DFT results

crystal & space group & functional & result \\
\hline
LiCrV2O7 & C2 & r2SCAN with spin–orbit coupling & orbital moments (spins along [1 0 0.73], Cr) -0.026 μB \\
Ti$_{4}$Mn$_{3}$Ir & #47 & r2SCAN with spin–orbit coupling & orbital moments (spins along b, Ir) 0.023 μB; orbital moments (spins along c, Ir) 0.021 μB \\
FeIn$_{2}$AlO$_{6}$ & #146 & r2SCAN with spin–orbit coupling & orbital moments (spins along [−0.04 1 −0.01], Fe) 0.016 μB; orbital moments (spins along [1 0.53 0.12], Fe) 0.015 μB \\
CoRh6Pt2 & C2/m & r2SCAN with spin–orbit coupling & orbital moments (spins along [0.05 0 1], Co) 0.085 μB; orbital moments (spins along [0.05 0 1], Pt) 0.009 μB; orbital moments (spins along b, Pt) 0.013 μB \\
RbTlMnBr$_{6}$ & #163 & r2SCAN with spin–orbit coupling & orbital moments (spins along c, Br) 0.011 μB; orbital moments (spins along [1 −1 0], Br) 0.015 μB \\
RhPtCu$_{2}$ & #166 & r2SCAN with spin–orbit coupling & orbital moments (spins along c, Rh) 0.023 μB; orbital moments (spins along a, Rh) 0.055 μB \\
MgInVO4 & C2/m & r2SCAN with spin–orbit coupling & orbital moments (spins along [0.34 0 1], V) -0.033 μB \\
MnZn2Ga & P4/mmm & r2SCAN with spin–orbit coupling & orbital moments (spins along c, Mn) 0.016 μB; orbital moments (spins along c, Ga) -0.003 μB; orbital moments (spins along a, Mn) 0.014 μB; orbital moments (spins along a, Ga) -0.001 μB \\
ScCoSn & #63 & r2SCAN with spin–orbit coupling & orbital moments (spins along c, Sc) -0.008 μB; orbital moments (spins along b, Sc) -0.008 μB \\
Ta$_{6}$CrFe$_{5}$ & #65 & r2SCAN with spin–orbit coupling & orbital moments (spins along c, Cr) -0.028 μB; orbital moments (spins along b, Cr) -0.022 μB \\
MnAlO$_{3}$ & #2 & r2SCAN with spin–orbit coupling & orbital moments (spins along [0.30 0.40 1], Mn) -0.003 μB \\
LaYMn$_{4}$Ge$_{4}$ & #123 & r2SCAN with spin–orbit coupling & orbital moments (spins along c, Mn) 0.010 μB; orbital moments (spins along a, Mn) 0.012 μB \\
Ca$_{2}$MnIr$_{4}$Si$_{3}$ & #115 & r2SCAN with spin–orbit coupling & orbital moments (spins along a, Mn) 0.015 μB \\
L21 Rh$_{2}$MnAl & - & r2SCAN with spin–orbit coupling & orbital moments (spins along [1 1 −1], Mn) 0.019 μB; orbital moments (spins along [1 −1 0], Mn) 0.021 μB \\
EuHBr & #129 & r2SCAN with spin–orbit coupling & orbital moments (spins along c, Eu) -0.031 μB; orbital moments (spins along a, Eu) -0.021 μB \\
CrRh$_{3}$Se$_{4}$ & #215 & r2SCAN with spin–orbit coupling & orbital moments (spins along c, Cr) 0.012 μB; orbital moments (spins along a, Cr) 0.010 μB; orbital moments (spins along a, Rh) 0.008 μB \\
Fe$_{2}$Rh$_{4}$ZnGa & #123 & r2SCAN with spin–orbit coupling & orbital moments (spins along c, Rh) 0.032 μB; orbital moments (spins along a, Rh) 0.032 μB \\
RhPd$_{6}$Ag & #123 & r2SCAN with spin–orbit coupling & orbital moments (spins along c, Rh) 0.115 μB; orbital moments (spins along a, Rh) 0.113 μB \\
Fe$_{4}$NiPt$_{4}$ & #139 & r2SCAN with spin–orbit coupling & orbital moments (spins along c, Fe) 0.067 μB; orbital moments (spins along c, Ni) 0.051 μB; orbital moments (spins along c, Pt) 0.085 μB; orbital moments (spins along a, Fe) 0.069 μB; orbital moments (spins along a, Ni) 0.017 μB; orbital moments (spins along a, Pt) 0.096 μB \\
CsBeCrSe3 & Cmcm & r2SCAN with spin–orbit coupling & orbital moments (spins along a, Cr) 0.001 μB; orbital moments (spins along b, Cr) 0.006 μB \\
Na$_{2}$TlMnO$_{4}$ & #10 & r2SCAN with spin–orbit coupling & orbital moments (spins along [0.97 0 1], Mn) -0.019 μB; orbital moments (spins along b, Mn) -0.016 μB \\
Y$_{3}$Co$_{2}$In & #123 & r2SCAN with spin–orbit coupling & orbital moments (spins along c, In) -0.003 μB; orbital moments (spins along a, In) -0.002 μB \\
CrNi$_{3}$Pd$_{12}$ & #123 & r2SCAN with spin–orbit coupling & orbital moments (spins along c, Cr) 0.027 μB; orbital moments (spins along a, Cr) 0.030 μB \\
FeCo$_{4}$Ir & #123 & r2SCAN with spin–orbit coupling & orbital moments (spins along c, Fe) 0.049 μB; orbital moments (spins along c, Ir) 0.161 μB; orbital moments (spins along a, Fe) 0.051 μB; orbital moments (spins along a, Ir) 0.169 μB \\
HfMnB$_{4}$ & #65 & r2SCAN with spin–orbit coupling & orbital moments (spins along [−0.44 1 0], Mn) 0.023 μB \\
MnPtSi & #62 & r2SCAN with spin–orbit coupling & orbital moments (spins along c, Mn) 0.020 μB; orbital moments (spins along c, Pt) -0.001 μB; orbital moments (spins along c, Si) -0.004 μB; orbital moments (spins along b, Mn) 0.026 μB; orbital moments (spins along b, Pt) 0.003 μB; orbital moments (spins along b, Si) -0.003 μB \\
NiPt$_{5}$Al$_{2}$ & #55 & r2SCAN with spin–orbit coupling & orbital moments (spins along c, Ni) 0.001 μB; orbital moments (spins along a, Ni) 0.002 μB \\
Mn$_{3}$FeCo$_{4}$ & #123 & r2SCAN with spin–orbit coupling & orbital moments (spins along c, Fe) 0.048 μB; orbital moments (spins along a, Fe) 0.047 μB \\
CrMnFeGa & #119 & r2SCAN with spin–orbit coupling & orbital moments (spins along a, Ga) -0.002 μB \\
AgCr$_{2}$S$_{4}$ & #10 & r2SCAN with spin–orbit coupling & orbital moments (spins along [1 0 −0.39], Ag) 0.011 μB \\
Sc$_{2}$MnCo$_{3}$ & #194 & r2SCAN with spin–orbit coupling & orbital moments (spins along c, Sc) -0.009 μB; orbital moments (spins along c, Mn) 0.004 μB; orbital moments (spins along a, Sc) -0.011 μB; orbital moments (spins along a, Mn) 0.019 μB \\
MnZn$_{3}$ & #194 & r2SCAN with spin–orbit coupling & orbital moments (spins along c, Mn) 0.011 μB; orbital moments (spins along a, Mn) 0.009 μB \\